Simulation summary

formula  space group  case  method  remark  minimum optical phonon frequency ω<sub>min</sub> at the Γ point (imaginary modes negative) [1/cm]
GaNiPdTi  F-43m, #216  -  LDA  -  89.64
ordered Zr<sub>0.5</sub>Hf<sub>0.5</sub>S<sub>1.5</sub>Se<sub>0.5</sub>  P3m1, #156  -  rVV10  -  25.81
LiO<sub>2</sub>Sr  P4/mmm, #123  -  MACE-MPA-0 (machine-learned potential)  -  99.36
Ga<sub>2</sub>SiSnSr<sub>3</sub>  Imm2, #44  applied [001]–[100] shear of +2.25%  PBEsol  -  57.41
ordered Sn<sub>0.5</sub>Si<sub>1.5</sub>GeC  Pmm2, #25  -  SevenNet-0 (machine-learned potential)  doubtful: it relaxed to a cell whose proportions differ from the given one's by over 8%  57.50
AlCoRhZr  F-43m, #216  -  HISS  not the ground state  179.4
Mn<sub>2</sub>Sn  P4/nmm, #129  -  PBEsol  doubtful  96.87
ordered In<sub>0.75</sub>Ga<sub>0.25</sub>Se<sub>0.75</sub>S<sub>0.25</sub>  Cm, #8  uniaxial strain ε = +0.5% along [001]  SevenNet-0+D3(BJ) (machine-learned potential)  -  31.59